formula	system	functional	remark	intrinsic activation energy of the surface step, from the adsorbed reactant [eV]
decomposition of adsorbed CH2C(C)CH to adsorbed CH2CC and adsorbed CH on the Ru(0001) surface	-	optB88-vdW//rev-vdW-DF2	the same calculation in rev-vdW-DF2 missed its lab check	0.77
dissociation of adsorbed Si2H6 into adsorbed SiH3SiH2 and H on O-precovered Mo(110) (8.0 O atoms per nm²)	in-plane cell area 1.12 nm²	optB88-vdW//rev-vdW-DF2	the same calculation in rev-vdW-DF2 missed its lab check on clean surfaces' barriers; the layer rearranges into a higher form than its reference, and a lower one may exist; an adsorbate has partly split; an adsorbed state may be short-lived; it may split as it lands	0.06